reaction Ta(CH3O)2* + H* → Ta(CH3O)* + CH3OH* on Al-terminated Al3Ta(110) by optB88-vdW//rev-vdW-DF2 (remark: the same calculation in rev-vdW-DF2 missed its lab check; the saddle is only one stage's, and another may be higher; DFT didn't follow the whole path) -> barrier height from the separately adsorbed reactants 1.53 eV
CH3C(O)O* + O* → CH2C(O)O* + OH* step on the (111) surface of Mo by rev-vdW-DF2 (remark: this method missed its lab check) -> barrier height from the separately adsorbed reactants 0.66 eV
SiCl* + H* → HCl* + Si* step on the Si-terminated (110) facet of Mo5Si3 by optB88-vdW//rev-vdW-DF2 (remark: the same calculation in rev-vdW-DF2 missed its lab check) -> barrier height from the separately adsorbed reactants 2.03 eV
the reaction AlH(CH3)2Cl* + RhCl2* → Al(CH3)2Cl* + RhHCl2* on Al/Rh-terminated RhAl(110) by optB88-vdW//rev-vdW-DF2 (remark: the same calculation in rev-vdW-DF2 missed its lab check; a bond is so stretched that an adsorbate may be little more than its pieces; close to its periodic image, so may depend on the cell's size; only an estimate, as no saddle converged; further bonds break past the saddle) -> barrier height from the separately adsorbed reactants 0.74 eV